| formula | space group | theory | depth of absorption at 30.4 nm by TDDFT [nm] | depth of absorption at 58.4 nm by TDDFT [nm] | reflectance at 30.4 nm by TDDFT [%] | reflectance at 58.4 nm by TDDFT [%] |
|---|---|---|---|---|---|---|
| GaIr5Mg2B2 | P4/mbm | r2SCAN | 15.4 | 6.8 | 1.44 | 21.6 |